Simulation summary

MgO2Zn (space group P-6m2), +2% equibiaxial strain in (0001), other strain components zero by rigid-ion Morse (force field) → total energy per atom referenced to zero strain 8.683 meV atom⁻¹, ⟨σ_∥⟩ (tension positive) 5.907 GPa
rock-salt PbSe (space group Fm-3m), -2.4% biaxial strain in the (001) plane, other dimensions held by PET-MAD-S 1.6 (machine-learned potential) → total energy per atom referenced to zero strain 14.63 meV atom⁻¹, ⟨σ_∥⟩ (tension positive) -3.571 GPa
GaAl2P2As (space group P3m1), +3% biaxial strain in the (0001) plane, other dimensions held by PET-MAD-S 1.6 (machine-learned potential) → total energy per atom referenced to zero strain 20.95 meV atom⁻¹, ⟨σ_∥⟩ (tension positive) 4.958 GPa
cubic BAs (space group F-43m), -3% biaxial strain in the (001) plane by PET-OMat-S+D3(BJ) (machine-learned potential) → total energy per atom referenced to zero strain 25.25 meV atom⁻¹, ⟨σ_∥⟩ (tension positive) -10.34 GPa
Ge3Si (space group P-4m2), +3% equibiaxial strain in (001), other strain components zero by GFN1-xTB (tight binding) → total energy per atom referenced to zero strain 19.81 meV atom⁻¹, ⟨σ_∥⟩ (tension positive) 4.079 GPa
B2 AuZn (space group Pm-3m), (001) biaxial strain, ε = -0.8% by PBEsol (remark: doubtful) → total energy per atom referenced to zero strain -0.035 meV atom⁻¹
GaN2Sc (space group P3m1), (0001) biaxial strain, ε = -3% by PBE → total energy per atom referenced to zero strain 19.50 meV atom⁻¹, ⟨σ_∥⟩ (tension positive) -8.190 GPa
cubic Li3Sb, (001) biaxial strain, ε = +0.8% by CHGNet 0.3.0 (machine-learned potential) → total energy per atom referenced to zero strain -0.328 meV atom⁻¹, ⟨σ_∥⟩ (tension positive) -0.303 GPa